1. clean Al(111) + 21.8 F/nm², recoil ejection of AlF from the surface, collective kick of the AlF unit (shared ligands in) along the surface normal, outward, 3 Al–Al, 5 Al–F and 1 F–Al bonds to the surface, Al at −1.01 Å relative to the highest atom, 0.83 nm² cell, 0 K: r2SCAN average Al-Al bond length to the surface before the kick 2.80 Å, mean aluminum-fluorine bond length to the surface before the kick 1.81 Å, d(F–Al) for the bond to the surface before the kick 1.83 Å, Al-F bond length within the group before the kick 1.81 Å, total QTAIM charge of the group prior to recoil 1.70 e, atoms-in-molecules (AIM) charge on the kicked Al before the impulse 2.55 e